Within LAK, MgPt5As (P4/mmm) (relaxed using the r2SCAN functional) is found to have a G/A (ballistic) across (001) of 0.407 ×10¹⁵ S/m², a G/A (ballistic) across (100) of 0.453 ×10¹⁵ S/m², a G/A (ballistic) across (110) of 0.463 ×10¹⁵ S/m², a G/A (ballistic) across (101) of 0.455 ×10¹⁵ S/m² and a G/A (ballistic) across (111) of 0.462 ×10¹⁵ S/m².
Within r2SCAN, an In atom (bonded to 5 O; to 6 O without the defect; 2.19 Å from the defect) at an O vacancy (charge +2; the missing O was bonded to 3 In and 1 Ga; nearest metals In at 2.2 Å, In at 2.3 Å, Ga at 2.3 Å, In at 2.7 Å and In at 3.4 Å) in a-InGaZnO4 obtained at a quenching rate of 270 K ps⁻¹ (remark: such values missed their lab check, which had only other elements; a learned potential made the glass; the structure isn't a minimum in HSE06) is found to have a ¹¹⁵In C_Q of -96 MHz and a quadrupole asymmetry parameter η of 0.22.
Within transition-state theory on rev-vdW-DF2//r2SCAN+rVV10, tetrakis(dimethylamido)hafnium adsorbed on a full inhibitor layer of bis(dimethylamino)dimethylsilane (bound by SiMe2(NMe2)2 → SiC4H12N* + C2H6N*; 1.1 per nm²) on TiN(100) (clean surface) (lateral cell area: 1.78 nm²) (remark: not checked against measurements; with estimated vibrations) is found to have a log10 of the first-order rate constant for molecular desorption in s⁻¹ at 150 °C of 12.3.
Within optB88-vdW//rev-vdW-DF2, the dissociation of adsorbed B2 to 2 adsorbed B atoms on the Si termination of PtSi(011) (cell with b < a < c) (remark: not checked against measurements) is found to have a Δ_rE for separately adsorbed species of 0.68 eV.
N2 on Se's site in free-standing monolayer 2H-WSe2 was studied in r2SCAN+rVV10, where its lowest-energy charge state for a mid-gap Fermi level equals 0.00 e.
TaN (P-6m2) (structure type WC, compressive load ∥ [10-10], other σ_ij = 0) was studied in r2SCAN, where its true compressive stress at 12% compression equals 86.7 GPa, its true compressive stress at 14% compression equals 99.5 GPa, its true compressive stress at 16% compression equals 108.0 GPa, its true compressive stress at 16.6% compression equals 109.0 GPa, its true compressive stress at 18% compression equals 105.9 GPa and its true compressive stress at 20% compression equals -2.33 GPa.
an extra La atom in amorphous Si3N4 (charge 0, mean over cells' lowest sites) was studied in HSE06 on r2SCAN geometries (remark: not checked against measurements; a learned potential made the glass; the guest binds to a flaw of the glass in some cells; charge or spin leaves the guest in some cells), where its solution energy relative to a free La atom equals -5.03 eV.
Within binary-encounter-Bethe (BEB) theory on Hartree-Fock orbitals with an ωB97M-V threshold, gaseous RhH(PF3)2 (name: hydridobis(trifluorophosphine)rhodium) (remark: not checked against measurements; Hartree-Fock's electronic state may differ from DFT's) is found to have a Maxwellian electron-impact ionization rate coefficient at T_e = 2 eV of 2.9e-16 m³/s, a Maxwellian electron-impact ionization rate coefficient at T_e = 3 eV of 2.2e-15 m³/s, a Maxwellian electron-impact ionization rate coefficient at T_e = 5 eV of 1.4e-14 m³/s and a Maxwellian electron-impact ionization rate coefficient at T_e = 10 eV of 8.2e-14 m³/s.
the appearance of Cl⁺ from gaseous TaCl4 under electron impact (co-products: TaCl3 + 2 e⁻) was studied in B2GP-PLYP-D3(BJ)//ωB97X-D3(BJ) (remark: not checked against measurements; a ground state's spin is unsure), where its thermodynamic threshold (T = 0 K) equals 17.28 eV.
Within PBEsol, Gd-doped layered hexagonal Al0.67Sc0.33N (12.5% of cation sites, layers held flat) (fully relaxed, single Al26Sc16Gd6N48 SQS) (remark: not checked against measurements) is found to have a cell length a of 3.520 angstrom and a c-axis lattice parameter of 4.431 angstrom.
Within r2SCAN, a Zn atom (bonded to 4 O; 3.08 Å from the defect) at interstitial H (charge -1; as a hydroxyl; nearest metals Zn at 2.4 Å, Zn at 2.5 Å, Zn at 2.6 Å, In at 2.8 Å and Zn at 3.1 Å) in amorphous In-Ga-Zn oxide (In:Ga:Zn = 1:1:2) (remark: such values missed their lab check; a learned potential made the glass; it may ionize in a larger cell; metals trap two of the electrons, and in HSE06 such forms are almost never as stable as charge +1) is found to have a ⁶⁷Zn C_Q of 14.7 MHz and a quadrupole asymmetry parameter η of 0.23.
a vacancy of O at the 180° domain wall on (11-20) in R3c LiNbO3 (Y-wall, charge state +2, defect site (0.625, 0.875, 0.25) in rhombohedral coordinates of the non-polar reference structure, 82 Å² wall area per defect) was studied in r2SCAN on r2SCAN+rVV10 geometries (remark: not checked against measurements; uncorrected for its images' field, which can attract the wall), where its defect–domain-wall binding energy (positive = attractive) equals 0.189 eV and its magnitude of ΔE between the domains on either side of the wall equals 0.024 eV.
Within r2SCAN, an O interstitial (O_i) in Ta (Im-3m) (remark: not checked against measurements) is found to have a site energy of O relative to its most favourable site, E_f − E_f,min of 0.00 eV.
Within optB88-vdW on rev-vdW-DF2 geometries, an ordered monolayer of the thiol C12H26S (R-SH → RS* + ½ H2, R = dodecyl) on clean Mo(110) single-crystal surface (remark: not checked against measurements; a small difference, which magnifies errors) is found to have a reaction energy ΔE_r per molecule inserted into the monolayer (from 3.58 to 4.09 molecules/nm², negative if downhill) of -3.5 eV and a reaction energy ΔE_r per molecule inserted into the monolayer (from 4.09 to 4.77 molecules/nm², negative if downhill) of -3.8 eV.
Within B3LYP-D4/C-PCM with no outer waters, aqueous H2SO3 (singlet, protonated at O ×2; ligand, in any protonation state: sulfite) is found to have a highest vibrational wavenumber in the harmonic approximation of 3622 cm⁻¹.
O-site F in amorphous In-Ga mixed oxide ([In]:[Ga] = 1:5) (n-type limit (E_F at the CBM), references ½F2 and ½O2) was studied in HISS (remark: a learned potential made the glass; not checked against measurements; some of its traps are shallow in r2SCAN, and may ionise in a larger cell), where its formation energy standard deviation among defect sites, charge -1 equals 0.47 eV.